anatase (TiO2), Co_Ti, charge -2, spin 3/2, about C2 symmetry, nucleus: Ti with 6 O at 1.83 to 2.00 Å, 3.76 Å from the atom with the most spin, mean of 2 alike; PBEsol on HSE06 geometries (remark: not checked against measurements; another electronic state than HSE06's); quadrupole coupling eQVzz/h of ⁴⁷Ti: -22.8 MHz
cubic In2O3, (Ti_In + N_O) complex, charge +1, spin 1/2, on the In site with 6 O at a mean 2.19 Å, about C1 symmetry, nucleus: Ti with 5 O at 1.90 to 2.19 Å and 1 N at 2.02 Å, part of the defect, 2.02 Å from the atom with the most spin; PBEsol on HSE06 geometries (remark: not checked against measurements; this charge is never the stable one); quadrupole coupling eQVzz/h of ⁴⁷Ti: -22.9 MHz
tetragonal SrTiO3 (space group I4/mcm), Re_Ti, charge +1, spin 1, about C1 symmetry, nucleus: Ti with 6 O at 1.90 to 2.00 Å, 3.91 Å from the atom with the most spin; r2SCAN on HSE06 geometries (remark: not checked against measurements; some of the distortion may be the host's own); quadrupole coupling eQVzz/h of ⁴⁷Ti: -3.11 MHz
beta-Si3N4 (space group P63/m), Si on N's site next to Ti on Si's site, charge +3, spin 1, on the N site with 3 Si at a mean 1.74 Å, about Cs symmetry, nucleus: Ti with 6 N at 2.47 to 2.61 Å and 3 Si at 2.71 to 2.80 Å, part of the defect and with the most spin; r2SCAN on HSE06 geometries (remark: not checked against measurements); quadrupole coupling eQVzz/h of ⁴⁷Ti: 18.4 MHz
wurtzite AlN, (Ti_Al + Sc_Al) complex, charge 0, spin 1/2, about Cs symmetry, nucleus: Ti with 4 N at 1.96 to 2.04 Å, part of the defect and with the most spin; PBEsol on HSE06 geometries (remark: not checked against measurements); quadrupole coupling eQVzz/h of ⁴⁷Ti: -26.5 MHz
m-HfO2, (N_i + Ti_Hf) complex, charge 0, spin 1/2, about C1 symmetry, nucleus: Ti with 7 O at 1.94 to 2.54 Å and 1 N at 2.04 Å, part of the defect, 2.04 Å from the atom with the most spin; r2SCAN on HSE06 geometries (remark: not checked against measurements; this charge is never the stable one); quadrupole coupling eQVzz/h of ⁴⁷Ti: 40.0 MHz
4H-SiC (space group P63mc), P on Si's site next to Ti on Si's site, 4H polytype, charge 0, spin 1/2, on the quasi-cubic site of Si and the quasi-cubic site of Si, about C1 symmetry, nucleus: Ti with 4 C at 2.02 to 2.11 Å, part of the defect and with the most spin; PBEsol on HSE06 geometries (remark: not checked against measurements); quadrupole coupling eQVzz/h of ⁴⁷Ti: 24.4 MHz
MgO (space group Fm-3m), Ti on Mg's site next to a vacancy of O, charge 0, spin 1, about C4v symmetry, nucleus: Ti with 5 O at 2.14 to 2.27 Å, part of the defect and with the most spin; PBEsol on HSE06 geometries (remark: not checked against measurements); quadrupole coupling eQVzz/h of ⁴⁷Ti: -26.1 MHz
monoclinic Ga2O3, (Ti_Ga + Ca_Ga) complex, charge +1, spin 1/2, on the Ga site with 6 O at a mean 2.00 Å and the Ga site with 6 O at a mean 2.00 Å, about C1 symmetry, nucleus: Ti with 6 O at 1.81 to 2.11 Å, part of the defect, 5.12 Å from the atom with the most spin; DD-PBE0 on HSE06 geometries (remark: not checked against measurements); quadrupole coupling eQVzz/h of ⁴⁷Ti: 12.9 MHz